Computed values

When Cd2Hg2ZnTe5 (R3m) is calculated with PET-OMat-S (machine-learned potential), the V/N is 35.2 Å^3/atom.